DFT results

Q: What does transition-state theory on optB88-vdW//r²SCAN+rVV10 give for the reaction MoO2Cl2 → MoO2Cl* + Cl* at a full inhibitor layer of benzaldehyde (bound by benzaldehyde → benzaldehyde*; 2.2 per nm²) on clean (100)-oriented TiN surface (1.78 nm² surface unit cell, gas-phase pressure of 10 Pa) (remark: not checked against measurements; from a constrained structure, not a true saddle; its electronic state is in doubt; other bonds change too; the inhibitors move aside, over an unknown barrier; with estimated vibrations)?
A: The log10 kr (reverse reaction, kr in s⁻¹) at 400 °C is 6.3.